DFT results

Crystal & System & Functional & Remark & Result \\
\hline
neutral Mn atom interacting with a neutral Cu atom in vacuum & in the lowest electronic state located & scalar-relativistic r²SCAN & - & energy difference ΔE between the second-lowest and lowest electronic configurations found at a separation of 0.9 Å 0.61 eV; energy difference ΔE between the second-lowest and lowest electronic configurations found at a separation of 1 Å 0.58 eV; energy difference ΔE between the second-lowest and lowest electronic configurations found at a separation of 1.1 Å 0.21 eV; energy difference ΔE between the second-lowest and lowest electronic configurations found at a separation of 1.2 Å 0.36 eV; energy difference ΔE between the second-lowest and lowest electronic configurations found at a separation of 1.3 Å 0.34 eV; energy difference ΔE between the second-lowest and lowest electronic configurations found at a separation of 1.4 Å 0.39 eV \\
Si(100) slab with H surface coverage of 13.5 atoms per square nanometre, built from the bare p(2×2) surface with buckled dimers & reaction 1/2 H2(g) → H(surface), 1.18 nm² surface cell & HSE06//r²SCAN+rVV10 & r2SCAN+rVV10 missed its lab check on metals; a rebuilt layer, which a real surface needn't reach & coverage-averaged reaction energy, 0 → this coverage -0.55 eV; ΔEr averaged over the coverage interval starting at 10.2 nm⁻² and ending at this coverage 0.05 eV \\
bare Cu(100) substrate & ordered monolayer of the thiol C11H24OS (R-SH → RS* + ½ H2, R = 11-hydroxyundecyl), 3.94 × 10¹⁴ molecules/cm², 1 per cell & optB88-vdW on rev-vdW-DF2 geometries & not checked against measurements; noisy by about 0.05 eV & Φ_bare 4.87 eV \\
α-aluminum oxide & complex of a substitutional Si impurity at the Al site and an Al vacancy (Si_Al–V_Al), charge -2, atom: O with 1 Si at 1.76 Å and 2 Al at 1.80 to 1.81 Å, 1.8 Å from the defect & HSE06 ΔSCF on r²SCAN geometries & such values missed their lab check & ΔEB(O 1s) relative to the perfect crystal -0.89 eV \\
a rearranged form of fluorinated wurtzite ZnO(10-10), with F, after replacing 3.0 O per nm² by 2 F each & 1.34 nm² cell & RPBE//r²SCAN+rVV10 & a rebuilt layer, which a real surface needn't reach & shift of the vacuum level from the unmodified surface, relative to the potential deep in the slab 0.12 eV \\
a-InZnO (In:Zn = 1:3) & O atom (bonded to 1 In and 3 Zn; 3.44 Å from the defect) at an O vacancy holding one H (charge +1; as H on metal; the missing O was bonded to 1 In and 3 Zn; nearest metals Zn at 1.9 Å, Zn at 2.0 Å, In at 2.3 Å, Zn at 2.4 Å and Zn at 3.1 Å) & HSE06 on r²SCAN geometries & such values missed their lab check; a learned potential made the glass & C_Q(¹⁷O) 1.58 MHz \\
HfF4(100) & reaction Hf(CF3COO)* + F* + CF3COOH(g) → Hf(CF3COO)2* + HF(g) at a top Hf atom (originally bonded to 6 F), 1.52 nm² cell & r²SCAN+rVV10 & not checked against measurements & reaction energy of the ligand's uptake -0.54 eV \\
short-circuited metal-ferroelectric-metal capacitor of P4mm BaTiO3(001) with SrO-terminated SrRuO3(001) as the metal & 25 cation planes thick, ending in TiO2, cubic perovskite SrRuO3 strained to fit the film, abrupt single-domain model, planes counted from the interface that the polarization points away from & r²SCAN+rVV10 & not checked against measurements & layer-resolved density of states at EF for cation layer 19 2.3e-05 per eV per cation; layer-resolved density of states at EF for cation layer 20 1.9e-06 per eV per cation; layer-resolved density of states at EF for cation layer 21 0.00033 per eV per cation; layer-resolved density of states at EF for cation layer 22 3.2e-05 per eV per cation; layer-resolved density of states at EF for cation layer 23 0.0047 per eV per cation; layer-resolved density of states at EF for cation layer 24 0.0012 per eV per cation \\
a-InGaO (In:Ga = 3:1) & O atom (neighbours In at 2.09 Å (which has 6 O), In at 2.13 Å (5 O), In at 2.13 Å (5 O)), defect-free melt-quenched model 1, after rearrangement to a lower-energy configuration, 1 eV broadening, energies calibrated against the measured peak of ZnO & r²SCAN with half a core hole & such values missed their lab check; a learned potential made the glass & rising-edge energy at 0.25 Mb in the O K-edge absorption spectrum 530.91 eV; O K-edge XAS centroid (528–548 eV) 538.21 eV; oxygen K-edge absorption peak energy (1st of 4 peaks) 533.3 eV; E_peak (O K-edge XAS, 2nd of 4 peaks) 538.6 eV; photon energy at the 3rd of 4 O K-edge absorption maxima 541.7 eV; location of the 4th of 4 maxima in the O K-edge absorption cross-section 543.7 eV \\
thermal ALD of NiSi on Ni/Si-terminated NiSi(111) from Ni(tmeda)Cl2, then SiH3CH3 & doses: 10 Pa for 2 s then 100 Pa for 10 s, with 5 s purges, tmeda: tetramethylethylenediamine & a mean-field microkinetic model on r²SCAN+rVV10//rev-vdW-DF2 (worse than guessing on published processes) & this model missed its lab check; growth from the precursor alone may be false; the model has no sink for the precursor's carbon, so any that stays limits growth; some by-products' volatility is assumed; the precursor may be bound too weakly, as this method favours another spin; self-limited growth, off the film's composition, with solid C favoured; the amount may depend on the film's assumed reach & net growth per cycle (GPC) of Ni at 400 °C 14 atoms/nm²; net growth per cycle (GPC) of Si at 400 °C 28 atoms/nm² \\
aqueous conversion of [Cu(C7H4O3)(H2O)4] (octahedral, doublet, ligand bound by 1 carboxyl O and 1 phenolic O) to [Cu(C7H4O3)(H2O)2] (square planar, doublet, ligand bound by 1 carboxyl O and 1 phenolic O) & balanced by liquid water; ligand, in any protonation state: salicylate & PBE0-D3(BJ)/SMD//B3LYP-D4 with no outer waters & not checked against measurements & standard Gibbs energy difference (products − reactants) at 25 °C -5.4 kJ/mol \\
silanol-terminated SiO2 (α-cristobalite, (101) face) with 4.9 single ≡Si–OH sites per nm² & O atom (in Cl2HMoO2; bonded to H and Mo; donating an H bond to O) of the adsorbed product of the step O-MoOCl3* + H2O → O-MoOCl2(OH)* + HCl (earlier: MoOCl4 binds at O-H and loses Cl as HCl), θ = 0.61 nm⁻² & HSE06 ΔSCF on r²SCAN+rVV10 geometries & not checked against measurements; the product may have lower forms & O 1s binding energy minus that of O bonded to Mo in gaseous MoOCl4 -1.70 eV \\
gaseous Te(iPr) & name: isopropyltellurium & ωB97M-V//ωB97X-D3(BJ) & not checked against measurements; a structure keeps a stray imaginary mode & vertical ionization energy 8.13 eV; AIE 8.11 eV; E(neutral) − E(anion) with both at the neutral equilibrium geometry 1.68 eV; adiabatic EA 1.72 eV \\
the reaction Al(C2H5)I2* → Al(C2H5)I* + I* on Al-terminated γ-TiAl(110) & - & rev-vdW-DF2 & - & TS Al···I distance (bond cleavage) 3.19 angstrom; rigid-slab imaginary frequency at the first-order saddle point, given as a positive number 17 cm-1; net QTAIM charge on the adsorbate in the transition state -1.05 e; ZPE correction to Ea,fwd 0.00 eV \\
reaction Al(CH3CH(CH2)CH3)2(N(CH3)2)* → Al(CH3CH(CH2)CH3)(N(CH3)2)* + CH3CH(CH2)CH3* on Al/Sc-terminated Al3Sc(111) & - & RPBE//rev-vdW-DF2 & - & Ea from the adsorbed reactant 0.55 eV; apparent activation barrier, referenced to the gas-phase reactant 0.50 eV \\
the reaction Ru(PF3)5(g) + 15 CH3CH2OH(g) → Ru(s) + 15 CH3CHO(g) + 5 PH3(g) + 15 HF(g) & - & optB88-vdW//rev-vdW-DF2 & this method missed its lab check, putting depositions too far uphill & ΔEel for the reaction 22.61 eV; reaction free energy at 200 °C with each gas at 1 bar 5.53 eV; reaction free energy at 300 °C with each gas at 1 bar 2.61 eV; reaction free energy at 400 °C with each gas at 1 bar -0.33 eV \\
gas-phase reaction AlH2(iPr-amd) → AlH2(CH3CH(CH3)NC(CH3)NCHCH3) + CH3 & iPr-amd: N,N'-diisopropylacetamidinate & a collision-limit estimate on PBE0-D3(BJ) with Lindemann falloff & not checked against measurements; a structure keeps a stray imaginary mode & log10 of an upper bound on the rate constant in s⁻¹ at 300 °C, in 100 Pa of N2 -8.5 \\
H at an interstitial site in amorphous Ga-Zn oxide (Ga:Zn = 1:5 at. ratio) & number of atoms: 150, sample index: 3, Fermi level: CBM, reference: ½H2 & hybrid DFT (HSE06) & a learned potential made the glass; not checked against measurements & minimum formation energy among the sites for charge +1 -0.64 eV; formation energy at the most stable site in charge state -1 (hydride only at charge -1) 0.44 eV; minimum E_form over sites (q = -1, hydroxyl next to 2 trapped electrons) 0.22 eV \\
bilayer van der Waals heterostructure of PtS2 on HfS2 in the antiparallel AbC AcB configuration & stacking order: bottom → top, anions: uppercase, in-plane lattices: strained to match & rev-vdW-DF2 & not checked against measurements & calculated electronic band gap 0.94 eV \\
gas-phase dissociative electron attachment e⁻ + Si(GeH3)(OMe)3 → Si(GeH3)(OMe)2 + OCH3⁻ & - & ωB97M-V//ωB97X-D3(BJ) & not checked against measurements & thermochemical threshold at 0 K 3.59 eV \\
3C-silicon carbide & substitutional Cd impurity at the Si site (Cd_Si), charge state +1, 3 unpaired electrons, free-carrier scattering neglected, defect concentration 1 × 10²⁰ cm⁻³, T = 300 K, RTA & HSE06 (partly with r²SCAN force constants) + T-matrix and Boltzmann transport & the same calculation in r2SCAN missed its lab check on dopants that give free carriers; the defect's scattering is probably a little low; leaves out scattering by the defect's spin or reorientation; may not be converged in the phonon mesh; from a small supercell, whose images affect the defect strongly & phonon frequency at 50% cumulative lattice thermal conductivity 2.8 THz; mean free path below which phonons carry 50% of the heat 300 nm \\
the aqueous equilibrium [Cu(CN)(H2O)3] + CN⁻ ⇌ [Cu(CN)2(H2O)2]⁻ + H2O & ligand, in any protonation state: cyanide & ωB97M-V/SMD//B3LYP-D4 with 12 explicit outer waters & this method missed its lab check; the method's mean absolute error on like measurements is 1.8 log units & log10 of the association constant at 25 °C 9.9; standard Gibbs free energy change for the reaction at 25 °C -56.3 kJ/mol \\
near-interfacial H_i defect in an a-SiO2/a-InGaZnO4 stack & d = 0.9 Å from interface 1 into a-InGaZnO4, bonding: 1 O (q = +1), 2 Ga (q = -1) & DFT (r2SCAN) & one site in one model; shallow levels aren't counted & stable defect charge from VBM to CBM of amorphous InGaZnO4 1 e \\
the reactant complex of the gas-phase reaction MoH2Cp2 + Si(NH2)3 → MoHCp2 + SiH(NH2)3 & doublet; second reactant: a molecular model of a K centre, which is a threefold Si with an unpaired electron; surface modeled: silicon nitride & PW6B95-D3(BJ)//ωB97X-D3(BJ) & not checked against measurements & relative enthalpy ΔH at 298 K (isolated reactants taken as zero) -108.0 kJ/mol \\